Simulation summary

PtAl2 (Fm-3m), Pd impurity, chemical potentials bounded by the elemental phases or spontaneous vacancy formation, competing compounds not considered; optB86b-vdW on r2SCAN geometries (remark: the same calculation in r2SCAN missed its lab check); activation energy for Al-vacancy-mediated diffusion at equilibrium under Pt-rich conditions, referenced to the most stable site 1.86 eV; equilibrium activation energy for diffusion by the Al vacancy mechanism, relative to its most stable site (Al-rich limit) 6.01 eV